CdI2-type HfS2 by rev-vdW-DF2 → V/N 21.9 A^3/atom
PbSnSSe in #160 by PET-OMat-S (machine-learned potential) → Hill shear modulus 14.76 GPa, modulus of elasticity (Hill average) 39.13 GPa, elastic modulus C11 67.95 GPa, elastic modulus C12 26.18 GPa, elastic modulus C13 28.18 GPa, elastic modulus C33 43.16 GPa